First-principles data

harmonic transition-state theory on rev-vdW-DF2 run on Ti(NH3)Br2* → Ti(NH2)Br2* + H* on N/Ti-terminated TiN(100) (remark: this method missed its lab check on barriers) finished: log10 of the forward rate constant in s⁻¹ (200 °C) = 7.3, log10 of the forward rate constant in s⁻¹ (300 °C) = 8.1, log10 of the forward rate constant in s⁻¹ (400 °C) = 8.7, log10 of the backward rate constant in s⁻¹ (300 °C, per site at unit coverages) = 3.7
r2SCAN ΔSCF on r2SCAN+rVV10 geometries run on clean α-Al2O3(0001), surface Al atom (bonded to 3 O, and to O of the adsorbate; 0.3 Å above the adsorbate-free surface's top heavy atom) beside intact adsorbed EtOH, surface coverage 0.73 nm⁻² finished: core-level Al 2p3/2 binding-energy shift (relative to the substrate's own line) = -0.09 eV, initial-state part of the Al 2p3/2 shift (relative to the substrate's own line) = -0.53 eV, final-state (screening) part of the Al 2p3/2 shift (relative to the substrate's own line) = 0.44 eV
HSE06 run on wurtzite CdS, interstitial O atom (O(i)) (remark: a lower state may be missing; this method missed its lab check) finished: transition level above valence band (+1/0) = 0.64 eV, transition level below conduction band (+1/0) = 1.59 eV
r²SCAN run on initially bare monoclinic HfO2(-111), then modified (O replaced by 2 Br: 3.1 per nm²), recoil ejection of Br from the surface, kick along the outward normal to the Br atom, which has 1 Br-Hf bond to the surface and is outermost, 1.31 nm² cell at 0 K finished: length of its Br-Hf bond to the surface (before the kick) = 2.57 Å, Bader charge of the kicked Br (before the kick) = -0.64 e, mean Bader charge of the Hf bonded to it (before the kick) = 2.58 e
transition-state theory on rev-vdW-DF2//r2SCAN+rVV10 run on bare molybdenum(110), reaction Hf(NMe2)4 → C8H23HfN4* + H* (by C-H scission; Hf(NMe2)4 = tetrakis(dimethylamido)hafnium) at a full inhibitor layer of butanethiol (bound by BuSH → C4H9S* + ½ H2; 5.9 per nm²), 1.54 nm² supercell, gas pressure 10 Pa (remark: not checked against measurements; from a constrained structure, not a true saddle; the final products' energy is unknown; the inhibitors move aside, over an unknown barrier; with estimated vibrations) finished: log10 of the net rate per site in s⁻¹, ignoring competing reactions (150 °C) = -74.6, log10 of the net rate per site in s⁻¹, ignoring competing reactions (250 °C) = -61.5, log10 of the net rate per site in s⁻¹, ignoring competing reactions (350 °C) = -52.6
r2SCAN+rVV10 run on silicon-doped wurtzite Al0.75Sc0.25N (6.25% of the cation sites) with 2.08% compensating cation vacancies, film orientation (0001), -3% biaxial strain, Al32Sc12Si3N48 simulation cell, one quasi-random structure finished: density = 3.465 g/cm³, effective polar phonon frequency (perpendicular to c) = 640 cm-1, effective polar phonon frequency (along c) = 552 cm-1
r2SCAN+rVV10 run on Ti(NMe2)4 adsorbed on Si(111), with one CH3 on each top Si atom, molecular adsorption, coverage 0.87 nm⁻² finished: net Bader charge on the adsorbate = 0.00 e, vacuum level shift on adsorption = -0.05 eV
harmonic transition-state theory on optB88-vdW//rev-vdW-DF2 run on reaction Ti(N(CH3)2)2Cl2* → Ti(N(CH3)2)2Cl* + Cl* on Si-terminated C54-TiSi2(111) (remark: the same calculation in rev-vdW-DF2 missed its lab check on barriers) finished: log10 of the forward rate constant in s⁻¹ (200 °C) = 3.7, log10 of the forward rate constant in s⁻¹ (300 °C) = 5.3, log10 of the forward rate constant in s⁻¹ (400 °C) = 6.5, log10 of the backward rate constant in s⁻¹ (300 °C, per site at unit coverages) = 9.1, log10 of the reaction probability per collision from the gas (300 °C) = -0.8
ωB97X-D3(BJ) run on gaseous InF(NH2)2⁺, doublet, cation of: diamidofluoroindium finished: zero-point energy = 1.383 eV, lowest harmonic wavenumber = 88 cm-1, highest harmonic wavenumber = 3668 cm-1
BEEF-vdW on rescaled rev-vdW-DF2 geometries run on N in place of one Cu atom 1.8 Å below the Cu(100) surface, N relaxes off the site (remark: the same calculation in rev-vdW-DF2 missed its lab check on pure metals) finished: substitution energy (N taken from gaseous NH3 minus 3/2 H2, Cu returned to solid Cu) = 2.33 eV, segregation energy (from the like site 5.4 Å deep, negative if this site is favored) = -1.24 eV
RPBE//r2SCAN+rVV10 run on amorphous SiO2 with 4.1 Si-CH3 per nm², etch step (*O)3Si(CH3) + H2O(g) → (*O)2Si(CH3)(OH) + *OH (H2O breaking the Si-O back bond), at the Si that starts bonded to O at 1.61, O at 1.64, O at 1.66 and C at 1.84 Å, whose 1.66 Å bond breaks, 1.45 nm² cell (remark: r2SCAN+rVV10 missed its lab check on barriers; may include the release of crowding strain; one patch of a glass that a learned potential made; one site of one small amorphous model) finished: activation barrier (from the adsorbed state) = 1.60 eV, transition-state energy (relative to the separated reactants) = 1.50 eV, reverse barrier = 2.56 eV
optB88-vdW//rev-vdW-DF2 run on CN/Co(0001), slab area 0.85 × 10⁻¹⁴ cm² per cell (remark: not checked against measurements; at best metastable in rev-vdW-DF2) finished: mean formation energy per adsorbate (10.6 per nm², against CH4(g), NH3(g) and H2(g)) = 2.71 eV, mean formation energy per adsorbate (11.8 per nm², against CH4(g), NH3(g) and H2(g)) = 2.88 eV
rev-vdW-DF2 run on tetragonal Zr2Si (I4/mcm) (remark: not checked against measurements) finished: harmonic free energy of formation at 200 °C = -0.758 eV/atom, harmonic free energy of formation at 300 °C = -0.753 eV/atom, harmonic free energy of formation at 400 °C = -0.748 eV/atom
ωB97M-V//ωB97X-D3(BJ) run on gas-phase dissociative ionization e⁻ + Ir(Me-amd)(C2H4) → Ir(Me-amd) + C2H4⁺ + 2 e⁻, Me-amd: N,N'-dimethylacetamidinato (remark: not checked against measurements) finished: thermochemical threshold energy at 0 K = 12.80 eV
r2SCAN+rVV10//rev-vdW-DF2 run on adsorbed Ta(CH3)4Cl + adsorbed H → adsorbed Ta(CH3)3Cl + adsorbed CH4 on Al-terminated Al3Ta(110) (remark: this method puts whole depositions too far uphill) finished: reaction energy (each species adsorbed separately) = -1.38 eV
PBE0-D4//rev-vdW-DF2 run on direct conversion of solid Ga2(NiPr2)2H4 into Ga2(NiPr2)2H4 vapor, molecular crystal, C2/c symmetry, primitive-cell Z = 2, hypothetical structure with the Al analogue as template (remark: the same calculation in rev-vdW-DF2 missed its lab check on differences between like compounds) finished: static sublimation energy (no vibrations) = 106.7 kJ/mol, sublimation enthalpy at 298 K = 103.5 kJ/mol, D4 dispersion part of the static sublimation energy = 113.7 kJ/mol